Simulation summary

r²SCAN run on Ag3Pb (Fm-3m) (remark: doubtful: the cell and its end members may not have kept one structure) finished: ΔH_mix from the Im-3m end members Pb and Ag = 63.07 meV atom⁻¹